Within PBE0-D3(BJ) on r2SCAN+rVV10 geometries, the reaction Si-O + HBr → Si-Br + H-O of one molecule with one Si-O bond in amorphous SiO2 network (at one 1.64 Å bond picked for a low transition state, with the attacked Si bonded to 4 O, and the leaving O to 2 Si at an angle of 128° to the bond) (remark: barely checked against measurements; a learned potential made the glass; probably about 0.2 eV too low, to judge by coupled cluster on molecules) is found to have a transition-state energy (relative to the free gas and the empty glass) of 0.54 eV and an activation barrier (from the molecule's lowest state beside the bond) of 0.88 eV.
Within optB88-vdW//r2SCAN+rVV10, the reaction Hf(NMe2)4 → C8H23HfN4* + H* (by C-H scission; Hf(NMe2)4 = tetrakis(dimethylamido)hafnium) at a full inhibitor layer of hexamethyldisilazane (bound by SiMe3(NHSiMe3) → Si2C6H18N* + ½ H2; 2.0 per nm²), less one molecule per cell, on bare W(110) (1.48 nm² cell) (remark: not checked against measurements; other bonds change too) is found to have a transition-state energy (relative to the separated reactants) of -0.90 eV, a shift of the transition-state energy by the inhibitor (inhibited less uninhibited surface, each at its best site) of 2.03 eV and a reaction energy (from the separated reactants to the adsorbed products) of -2.02 eV.
The reaction [C6H5N]H* + Ru(dmpd)2 → [C6H5N]Ru(dmpd)* + Hdmpd (Ru(dmpd)2 = bis(2,4-dimethylpentadienyl)ruthenium) at a full inhibitor layer of aniline (bound by aniline → C6H6N* + ½ H2; 1.9 per nm²) on Ru(0001) (clean surface) (1.57 nm² cell) was studied in r2SCAN+rVV10 (remark: not checked against measurements; a spectator ligand has slipped on or left its metal), where its transition-state energy (relative to the separated reactants) equals 1.42 eV, its activation barrier (from the adsorbed state) equals 2.53 eV and its reaction energy (from the separated reactants to the separated products) equals -0.43 eV.
The reaction N-H* + Ru(EtCp)(dmpd) → N-Ru(EtCp)* + Hdmpd (Ru(EtCp)(dmpd) = (2,4-dimethylpentadienyl)(ethylcyclopentadienyl)ruthenium) at a full inhibitor layer of acetylacetone (enol) (bound by Hacac + NH2* → C5H7O2* + NH3; 3.4 per nm²) on amorphous Si3N4 with 4.3 NH2 and 4.3 NH per nm² (1.16 nm² cell) was studied in r2SCAN+rVV10 (remark: not checked against measurements; from a constrained structure, not a true saddle; its edge-sharing tetrahedra may be unusually reactive; one patch of a glass that a learned potential made; other bonds change too; the slab has a lower form), where its transition-state energy (relative to the separated reactants) equals 5.36 eV, its activation barrier (from the adsorbed state) equals 6.11 eV and its shift of the transition-state energy by the inhibitor (inhibited less uninhibited surface, each at its best site) equals 5.05 eV.
Within optB88-vdW//r2SCAN+rVV10, the reaction [C2F3O2]* + Mo(CO)6 → [C2F3O2]Mo(CO)5* + CO at a full inhibitor layer of CF3COOH (bound by CF3COOH + OH* → C2O2F3* + H2O; 3.6 per nm²) on amorphous Al2O3 with 7.2 OH per 100 Å² of surface (1.11 nm² cell) (remark: not checked against measurements; an unconfirmed saddle; one patch of a glass that a learned potential made; the slab has a lower form) is found to have a transition-state energy (relative to the separated reactants) of 0.74 eV and an activation barrier (from the adsorbed state) of 1.53 eV.